## cubic Nb$_{5}$Mo$_{3}$ [Im$\bar{3}$m]
DFT-r2SCAN results
density: 9.22 g/cm³
energy above competing phases: 23 meV/atom
cohesive energy: 6.20 eV/atom
states at Fermi level: 0.84 per eV per atom

## monoclinic KAl$_{2}$GeAs [P2/m]
r2SCAN+rVV10 results
density: 3.33 g/cm³
energy above competing phases: -31 meV/atom
cohesive energy: 3.55 eV/atom

## ZrPo3 [P21/m]
r2SCAN+rVV10 results
density: 9.24 g/cm³
energy above competing phases: 1 meV/atom
cohesive energy: 3.90 eV/atom
states at Fermi level: 0.329 per eV per atom

## orthorhombic Nb$_{5}$ReNi$_{2}$B$_{6}$ [Amm2]
DFT-r2SCAN results
density: 9.03 g/cm³
energy above competing phases: 29 meV/atom
cohesive energy: 6.83 eV/atom
states at Fermi level: 0.36 per eV per atom

## rhombohedral NiCu$_{3}$Ga$_{4}$Al$_{4}$ [R3m]
DFT-r2SCAN results
density: 5.78 g/cm³
energy above competing phases: 37 meV/atom
cohesive energy: 3.73 eV/atom
states at Fermi level: 0.24 per eV per atom

## La2HgO4 [P-3m1]
DFT-r2SCAN results
density: 6.86 g/cm³
energy above competing phases: -76 meV/atom
cohesive energy: 5.63 eV/atom

## orthorhombic Ac$_{3}$GeSe$_{2}$ [Immm]
r2SCAN+rVV10 results
density: 7.74 g/cm³
energy above competing phases: -16 meV/atom
cohesive energy: 5.34 eV/atom
states at Fermi level: 0.30 per eV per atom

## orthorhombic CaMnSiS$_{4}$ [Ama2]
DFT-r2SCAN results
density: 2.73 g/cm³
energy above competing phases: 19 meV/atom
cohesive energy: 4.47 eV/atom

## LiIn2AsSe2 [I-4m2]
DFT-r2SCAN results
density: 4.81 g/cm³
energy above competing phases: 9 meV/atom
cohesive energy: 3.20 eV/atom

## tetragonal Cs$_{2}$Rb$_{4}$O [I4$_{1}$/acd]
DFT-r2SCAN results
density: 2.15 g/cm³
energy above competing phases: 37 meV/atom
cohesive energy: 1.49 eV/atom

## HfTiO4 [I41/amd]
DFT-r2SCAN results
density: 6.66 g/cm³
energy above competing phases: 115 meV/atom
observed: HfTiO4 (Pbcn): density 7.21 g/cm³

## InAlP2 [P-4m2]
r2SCAN+rVV10 results
density: 3.71 g/cm³
energy above competing phases: 14 meV/atom
cohesive energy: 3.90 eV/atom